cubic InMnV6 (Pm-3, cubic), titanium incorporated on the manganese sublattice, 1 in 4
functional: r²SCAN
near-Fermi-level density of states (DOS, window half-width ≈ 0.4 eV): 1.049 states/eV per atom

Pt5Ag6 (C2/m), (001) surface, 13.3 Å film
functional: PBEsol
calculated bandgap energy: 0.0 eV